Computed values

We ran rev-vdW-DF2 on an ordered monolayer of the carboxylic acid C9H18O2 (R-COOH → RCOO* + ½ H2, R = octyl) on clean Cu(111) (3.64 molecules per nm², 1 per cell) (remark: not checked against measurements) and found that its ΔE_rxn per molecule (vs uncoated surface + gas, negative if favourable) is -1.20 eV, its monolayer formation energy per unit area from the uncoated surface and the gas (negative if favourable) is -4.4 eV/nm² and its work function of the bare surface is 5.07 eV. We ran ωB97M-V//ωB97X-D3(BJ) on the vapor-phase conversion of PtCl₂(CO)₂ to Pt(CH₃CH(CH₃)O)Cl(CO)₂ by protonolysis with CH₃CH(CH₃)OH (byproduct HCl) (remark: this method missed its lab check on transition metals' reaction enthalpies) and found that its ΔH of reaction at 298 K is 73.7 kJ/mol, its ΔrG(100 °C, 1 bar) is 85.8 kJ/mol, its ΔrG(200 °C, 1 bar) is 89.5 kJ/mol, its ΔrG(300 °C, 1 bar) is 93.3 kJ/mol and its ΔrG(400 °C, 1 bar) is 97.0 kJ/mol. We ran HSE on the C_O–As_Si pair in α-quartz silicon(IV) oxide (charge 0, spin 1/2, about C1 symmetry, nucleus: O with 2 Si at 1.60 to 1.61 Å, 2.87 Å from the atom with the most spin) and found that its isotropic part of the ¹⁷O hyperfine tensor is -4.01 MHz, its anisotropic ¹⁷O hyperfine coupling constant b (A∥ = a + 2b) is -3.32 MHz, its quadrupolar coupling constant χ of oxygen-17 is -4.80 MHz, its asymmetry parameter η is 0.29, its spin density integrated over the atom's Voronoi cell is 0.019 electrons and its Ns↑ − Ns↓ in the atom's PAW sphere is 0.001 electrons. When an In atom (neighbours O at 2.08, 2.15, 2.16, 2.24, 2.25 and 2.31 Å; nearest metal In at 3.17 Å) in a-In-Ga-O (cation ratio In:Ga = 1:1) (defect-free, quenched sample 3) is calculated with HSE06 ΔSCF on r²SCAN geometries (remark: not checked against measurements; a learned potential made the glass), the In 3d XPS binding energy shift vs. the mean over In atoms in the defect-free film is -0.12 eV. We ran ωB97M-V//ωB97X-D3(BJ) on gaseous MoOF2 (name: difluorooxomolybdenum) and found that its change in cation energy upon geometry optimization from the neutral structure is -0.53 eV and its energy change of the anion on relaxation from the neutral geometry is -0.10 eV. When atomic F adsorbed on Si-terminated C49-TiSi2(021) (axes a < c < b) is calculated with detailed balance with unit sticking on RPBE//rev-vdW-DF2 (remark: the same calculation in rev-vdW-DF2 missed its lab check on binding energies), the log10 k_des(200 °C) in s⁻¹ is -34.8, the log10 k_des(300 °C) in s⁻¹ is -26.2 and the log10 k_des(400 °C) in s⁻¹ is -20.1. When an O atom (bonded to 1 In, 2 Ga and 1 Zn; 3.00 Å from the defect) at interstitial H (charge -1; as H on metal; nearest metals Ga at 1.6 Å, Zn at 3.0 Å, In at 3.0 Å, Zn at 3.1 Å and Ga at 3.2 Å) in InGaZnO₄ (amorphous, quench rate = 270 K/ps) is calculated with HSE06 on r²SCAN geometries (remark: such values missed their lab check; a learned potential made the glass; usually not the lowest form at this charge; includes a lasting rearrangement of the glass), the ¹⁷O quadrupolar coupling constant C_Q is -2.51 MHz. When EtOH adsorbed on Si0.5Ge0.5(100), with OH on each dimer's Si and H on its Ge, on alternate sides of the row (coverage 0.82 per nm², intact) is calculated with r²SCAN+rVV10 (remark: one random arrangement of the alloy), the E_def(surface) is 0.05 eV, the adsorbate contribution to the deformation energy is 0.01 eV, the interaction energy between the distorted adsorbate and distorted surface is -0.81 eV and the E_ads,nl (nonlocal dispersion part of the adsorption energy) is -0.17 eV. When the gas-phase reaction GaF3 + H2S → GaF2(SH) + HF is calculated with ωB97M-V//PBE0-D3(BJ) (remark: not checked against measurements; the saddle lies below the separated products; the reactants first form a complex; the barrier from the reactants' complex may be much higher), the Δ‡H (one step, 298 K, from separated reactants) is -30.0 kJ/mol, the single-step Gibbs energy of the transition state relative to separated reactants at 298 K and 1 bar is 12 kJ/mol, the single-step Gibbs energy of the transition state relative to separated reactants at 500 K and 1 bar is 41 kJ/mol and the single-step Gibbs energy of the transition state relative to separated reactants at 700 K and 1 bar is 70 kJ/mol. We ran PBE0-D3(BJ)//ωB97X-D3(BJ) on the reactant complex of the gas-phase ligand exchange Ir(EtCp)(chd) + AlCl3 → Ir(chd)Cl + Al(EtCp)Cl2 (singlet; chd: 1,3-cyclohexadiene) (remark: not checked against measurements) and found that its relative enthalpy at 298 K (vs. separated reactants) is -75.2 kJ/mol. We ran transition-state theory on r²SCAN+rVV10 (no better than guessing on published processes) on the initial uptake of HfCl4 after the inhibitor 1,3-dimethylimidazol-2-ylidene (100 Pa; a layer with a one-molecule gap in each cell wherever it stays, which leaves SiO2 with none) on clean (111) surface of copper in comparison with amorphous SiO₂ bearing 4.1 OH per square nanometer (precursor at 10 Pa) (remark: this method missed its lab check on sticking probabilities; first steps on ideal surfaces, not a film's selectivity; one patch of a glass that a learned potential made; the slab has a lower form; this approach missed its lab check on selectivity; uptake on Cu(111) is rough; uptake on SiO2 may be too high) and found that its log10(R_Cu(111)/R_SiO₂) for uptake at 150 °C is -0.9. When PdTl₂ (space group I4/mcm, #140) (r2SCAN structure) is calculated with r²SCAN, the G/A (ballistic) across (001) is 0.453 ×10¹⁵ S/m², the G/A (ballistic) across (100) is 0.521 ×10¹⁵ S/m², the G/A (ballistic) across (110) is 0.501 ×10¹⁵ S/m², the G/A (ballistic) across (101) is 0.473 ×10¹⁵ S/m² and the G/A (ballistic) across (111) is 0.498 ×10¹⁵ S/m². When a surface Hf atom (bonded to 6 O, and to F of the adsorbate; 0.9 Å below the adsorbate-free surface's top heavy atom; one of 3 alike) beside reacted F2 (split into 2 × F (on Hf)) on pristine monoclinic HfO₂(1̄11) (coverage 0.76 per nm²) is calculated with r²SCAN on r²SCAN+rVV10 geometries (remark: other products may be lower), the ground-state q_Bader(Hf) is 2.65 e, the Bader charge of Hf with the core hole (hole charge included) is 2.79 e and the spread of the Hf 4f7/2 initial-state shifts across like atoms (highest minus lowest) is 0.31 eV. We ran unimolecular rate theory on r²SCAN-D4//PBE0-D3(BJ) on gaseous Zn(C2H5)(dmap) (10 Pa in 100 Pa of N2, dmap: 1-dimethylamino-2-propoxide) (remark: the same calculation in ωB97M-V missed its lab check on main-group rates) and found that its base-10 logarithm of the total one-step unimolecular dissociation rate in s⁻¹ at 100 °C is -5.2, its base-10 logarithm of the total one-step unimolecular dissociation rate in s⁻¹ at 200 °C is -1.2, its base-10 logarithm of the total one-step unimolecular dissociation rate in s⁻¹ at 300 °C is 1.3, its base-10 logarithm of the total one-step unimolecular dissociation rate in s⁻¹ at 400 °C is 3.2 and its temperature needed for one-step unimolecular decomposition at a total rate of 0.01 s⁻¹ is 175 °C. We ran PW6B95-D3(BJ)//ωB97X-D3(BJ) on the vapor-phase conversion of Pt(CH₃)₂ into Pt(SiH₂Cl)(CH₃)₂Cl via SiH₂Cl₂ oxidative addition (remark: the same calculation in ωB97M-V missed its lab check on transition metals' reaction enthalpies) and found that its ΔH of reaction at 298 K is -77.6 kJ/mol. We ran r²SCAN on the Nᵢ–Ge_Si pair in diamond cubic elemental silicon (space group Fd3̄m, #227) (charge 0, Cs symmetry) (remark: further local modes may be missing) and found that its average N–Si bond length (3 bonds of the defect N, 64-site supercell, single k-point) is 1.751 Å and its net spin magnetic moment is 1 μ_B. We ran r²SCAN on Hf₀.₅Zr₀.₅O₂ (Pca2₁) doped with Ce at 6.25% of the cation sublattice ((001) film at +1% biaxial strain, one quasi-random Hf15Zr15Ce2O64 cell, single domain, axis 1 the long one and 3 along the polarization as counted from fluorite) (remark: not checked against measurements) and found that its d33,f (clamped film, out-of-plane) is -4.87 pm/V. We ran r²SCAN+rVV10 on hydroxylated monoclinic ZrO₂(1̄11) (4.5 bridging OH per nm²) with adsorbed HBr (coverage 0.75 per nm², intact) (remark: at best metastable, as a reacted form is lower in r2SCAN+rVV10) and found that its length of the shortest adsorbate-to-surface Br-Zr bond is 3.11 Å and its largest Br-H bond length change upon adsorption is 0.006 Å. We ran transition-state theory on rev-vdW-DF2//r²SCAN+rVV10 on the reaction Hf(NEtMe)4 → C12H31HfN4* + H* (by C-H scission, on the surface's metal atoms; Hf(NEtMe)4 = tetrakis(ethylmethylamido)hafnium) on (0001) face of ruthenium with atomic oxygen adsorbed in one of every four hcp hollows (2×2 periodicity) (1.01 nm² cell, gas at 10 Pa) (remark: this method missed its lab check on sticking probabilities; crowded by its periodic images; with estimated vibrations) and found that its Arrhenius activation energy for reaction from the adsorbed state (250 °C) is 0.20 eV, its log10 of the forward rate constant from the adsorbed state (s⁻¹) at 250 °C is 12.2, its base-10 logarithm of the reverse rate coefficient in s⁻¹ at 250 °C is 12.6 and its log10 of the reactive sticking coefficient at 250 °C is 0.0. We ran r²SCAN+rVV10 on the reaction OH(surface) + HF(g) → F(surface) + H2O(g) on hydroxyl-terminated anatase-phase TiO₂(001) carrying 4.7 singly coordinated OH groups per nm², after 1.6 OH groups per nm² were each replaced by one F (1.28 nm² cell) (remark: not checked against measurements; a rebuilt layer, which a real surface needn't reach) and found that its average reaction energy from zero to this coverage is -0.43 eV and its avg. reaction energy, initial coverage 0.8 nm⁻², final coverage as stated is -0.40 eV. We ran r²SCAN on an O atom (bonded to 3 Ga at 1.82 to 1.97 Å) (the higher in coupling of 2 such) in a-In-Ga-O (cation ratio In:Ga = 1:5) (defect-free, quenched sample 2) (remark: such values missed their lab check; a learned potential made the glass) and found that its ¹⁷O quadrupolar coupling constant C_Q is 5.71 MHz and its electric field gradient asymmetry parameter is 0.07. When an In atom (bonded to 6 O; 3.43 Å from the defect) at an O vacancy (charge +2; the missing O was bonded to 2 In and 1 Zn; nearest metals Zn at 2.0 Å, In at 2.4 Å, In at 2.5 Å, In at 3.4 Å and In at 3.5 Å) in amorphous In-Ga-Zn oxide (In:Ga:Zn = 5:1:3) is calculated with HSE06 on r²SCAN geometries (remark: such values missed their lab check, which had only other elements; a learned potential made the glass), the ¹¹⁵In C_Q is 197 MHz. When the aqueous conversion of [Ce(NH3)(H2O)8]³⁺ (tricapped trigonal prismatic, doublet) to [Ce(NH3)(H2O)7]³⁺ (square antiprismatic, doublet) (balanced by liquid water) is calculated with ωB97M-V/SMD//B3LYP-D4 with no outer waters (remark: not checked against measurements), the Gibbs energy change under standard-state conditions at 25 °C is -3.3 kJ/mol. We ran ωB97X-D3(BJ) on gaseous MnO2F⁻ (quartet, anion of: fluorodioxomanganese) (remark: a ground state's spin is unsure) and found that its harmonic frequency 1 of 6 (lowest to highest) is 202 cm^-1, its harmonic frequency 2 of 6 (lowest to highest) is 226 cm^-1, its harmonic frequency 3 of 6 (lowest to highest) is 314 cm^-1, its harmonic frequency 4 of 6 (lowest to highest) is 598 cm^-1, its harmonic frequency 5 of 6 (lowest to highest) is 960 cm^-1 and its harmonic frequency 6 of 6 (lowest to highest) is 968 cm^-1.